At the DD-r²SCANH with spin-orbit coupling level, AgIn2S3I in Cm shows a DD-r2SCANH minimum direct gap minus fundamental gap of 0.00 eV.